Computed values

Within LAK on r2SCAN geometries, a Ga atom (bonded to 4 O; 3.80 Å from the defect) at an O vacancy holding one H (charge -1; as H on metal; the missing O was bonded to 3 Ga; nearest metals Ga at 1.6 Å, Ga at 1.8 Å, Ga at 2.1 Å, Ga at 3.4 Å and Ga at 3.4 Å) in amorphous GaZnO_x (Ga/Zn = 5/1) (remark: such values missed their lab check; a learned potential made the glass; metals trap two of the electrons, and in HSE06 such forms are almost never as stable as charge +1) is found to have a ⁷¹Ga C_Q of -19.5 MHz.

A Ga atom (bonded to 4 O; 3.28 Å from the defect) at an O vacancy holding one H (charge -1; as H on metal; the missing O was bonded to 1 In, 1 Ga and 2 Zn; nearest metals Zn at 1.9 Å, Zn at 2.1 Å, In at 2.7 Å, Ga at 2.7 Å and Zn at 3.1 Å) in amorphous-phase InGaZnO<sub>4</sub> was studied in HSE06 on r2SCAN geometries (remark: such values missed their lab check; a learned potential made the glass; metals trap two of the electrons, and in HSE06 such forms are almost never as stable as charge +1), where its ⁷¹Ga C_Q equals 17.2 MHz.

A Ga atom (bonded to 5 O at 1.82 to 2.18 Å) in amorphous In-Ga-Zn oxide (In:Ga:Zn = 1:2:1) (defect-free, quenched sample 2) was studied in r2SCAN with semicore states (remark: such values missed their lab check; a learned potential made the glass), where its ⁷¹Ga C_Q equals -32.9 MHz.

A Ga atom (bonded to 4 O at 1.88 to 1.89 Å) in amorphous Ga-Zn oxide (Ga:Zn = 1:1) (defect-free, quenched sample 1) was studied in LAK on r2SCAN geometries (remark: such values missed their lab check; a learned potential made the glass), where its ⁷¹Ga C_Q equals 12.7 MHz.

A Ga atom (bonded to 4 O; 2.28 Å from the defect) at interstitial H (charge -1; as a hydroxyl; nearest metals Zn at 2.2 Å, Ga at 2.3 Å, Zn at 2.5 Å, Zn at 2.6 Å and Zn at 2.7 Å) in amorphous GaZnO_x (Ga/Zn = 1/5) was studied in DFT (r2SCAN) (remark: such values missed their lab check; a learned potential made the glass; metals trap two of the electrons, and in HSE06 such forms are almost never as stable as charge +1; includes a lasting rearrangement of the glass), where its ⁷¹Ga C_Q equals 19.9 MHz and its EFG asymmetry parameter η equals 0.44.

A Ga atom (bonded to 4 O; 2.63 Å from the defect) at an O vacancy (charge +2; the missing O was bonded to 1 In, 1 Ga and 2 Zn; nearest metals Zn at 2.4 Å, Zn at 2.4 Å, Ga at 2.6 Å, Zn at 3.3 Å and Ga at 3.4 Å) in amorphous oxide with a metal composition of In:Ga:Zn = 1:1:2 was studied in LAK on r2SCAN geometries (remark: such values missed their lab check; a learned potential made the glass; includes a lasting rearrangement of the glass), where its ⁷¹Ga C_Q equals 27.4 MHz.

Within HSE06 on r2SCAN geometries, a Ga atom (bonded to 4 O; 3.31 Å from the defect) at an O vacancy holding one H (charge -1; as H on metal; the missing O was bonded to 3 Ga; nearest metals Ga at 1.9 Å, Ga at 1.9 Å, Ga at 2.3 Å, Zn at 3.2 Å and Ga at 3.3 Å) in amorphous GaZnO_x (Ga/Zn = 2/1) (remark: such values missed their lab check; a learned potential made the glass; metals trap two of the electrons, and in HSE06 such forms are almost never as stable as charge +1) is found to have a ⁷¹Ga C_Q of -13.6 MHz.

A Ga atom (bonded to 4 O; 3.27 Å from the defect) at an O vacancy (charge +2; the missing O was bonded to 1 In, 1 Ga and 1 Zn; nearest metals Zn at 2.4 Å, In at 2.9 Å, Ga at 3.2 Å, Ga at 3.3 Å and Ga at 3.4 Å) in amorphous oxide with a metal composition of In:Ga:Zn = 1:3:2 was studied in LAK on r2SCAN geometries (remark: such values missed their lab check; a learned potential made the glass), where its ⁷¹Ga C_Q equals 23.5 MHz.